Computed values

- Y₂MgCBi [P4/mmm, #123]: r2SCAN meta-GGA Mg–C nearest-neighbor distance 2.20 Å, Y–C nearest-neighbor distance 2.49 Å, Y–Bi nearest-neighbor distance 3.33 Å
- C₁₁H₉N₅S [P1̄, #2]: r²SCAN+rVV10 H–N nearest-neighbor distance 1.02 Å, C–H nearest-neighbor distance 1.08 Å, C–N nearest-neighbor distance 1.16 Å, smallest nitrogen–nitrogen separation d_min 1.36 Å, smallest carbon–carbon separation d_min 1.38 Å, C–S nearest-neighbor distance 1.66 Å
- LuTl₃ [Pm3̄m, #221]: r2SCAN meta-GGA Lu–Tl nearest-neighbor distance 3.32 Å
- Fr₆BaCl₈ [Fm3̄m, #225]: r²SCAN+rVV10 Ba–Cl nearest-neighbor distance 3.06 Å, Fr–Cl nearest-neighbor distance 3.52 Å
- La₃Bi₂Se [Immm, #71]: r²SCAN+rVV10 La–Se nearest-neighbor distance 3.15 Å, La–Bi nearest-neighbor distance 3.24 Å
- Ag [Fm-3m]: r2SCAN meta-GGA smallest silver–silver separation d_min 2.90 Å
- Ti₂RhPtCu₂Al₂ [P4̄m2, #115]: r2SCAN meta-GGA Cu–Al nearest-neighbor distance 2.62 Å, Rh–Al nearest-neighbor distance 2.62 Å, Ti–Cu nearest-neighbor distance 2.62 Å, Ti–Rh nearest-neighbor distance 2.62 Å, Pt–Al nearest-neighbor distance 2.64 Å
- Ca3RhSi3 [Cmcm]: r2SCAN meta-GGA Rh–Si nearest-neighbor distance 2.48 Å, smallest silicon–silicon separation d_min 2.52 Å, Ca–Si nearest-neighbor distance 2.99 Å
- HfMoN2 [Pnma]: r2SCAN meta-GGA Mo–N nearest-neighbor distance 2.11 Å, Hf–N nearest-neighbor distance 2.24 Å
- CdTh₂N₂Se₂ [P4₂/nmc, #137]: r2SCAN meta-GGA Th–N nearest-neighbor distance 2.33 Å, Cd–Se nearest-neighbor distance 2.68 Å
- YMg5Ag2 [Immm]: r2SCAN meta-GGA Mg–Ag nearest-neighbor distance 2.78 Å, Y–Ag nearest-neighbor distance 3.17 Å
- Ba₃Pt₂InO₉ [P6₃/mmc, #194]: r2SCAN meta-GGA Pt–O nearest-neighbor distance 1.98 Å, In–O nearest-neighbor distance 2.11 Å, Ba–O nearest-neighbor distance 2.92 Å
- ScHfTi [P6̄m2, #187]: r2SCAN meta-GGA Sc–Ti nearest-neighbor distance 2.80 Å, smallest hafnium–hafnium separation d_min 3.07 Å
- Cs₂(O₂)Cl [C2/m, #12]: r²SCAN+rVV10 smallest oxygen–oxygen separation d_min 1.33 Å, Cs–O nearest-neighbor distance 3.09 Å, Cs–Cl nearest-neighbor distance 3.40 Å
- NaBiSn₂Br₈ [P2/m, #10]: r²SCAN+rVV10 Bi–Br nearest-neighbor distance 2.86 Å, Sn–Br nearest-neighbor distance 2.86 Å, Na–Br nearest-neighbor distance 2.91 Å
- DyCu₃Ga₂ [P6/mmm, #191]: r2SCAN meta-GGA Cu–Ga nearest-neighbor distance 2.48 Å, Dy–Ga nearest-neighbor distance 3.03 Å